Simulation summary

* hexagonal Ti<sub>7</sub>Sn<sub>4</sub> (space group P6<sub>3</sub>/mmc, #194): r2SCAN meta-GGA (remark: the magnetic order is undecided) largest atomic moment 0.97 μB, magnetisation 0.03 T, size of the spin polarisation at Fermi level 9 %, lead of parallel spins over the best other order -10 meV per magnetic atom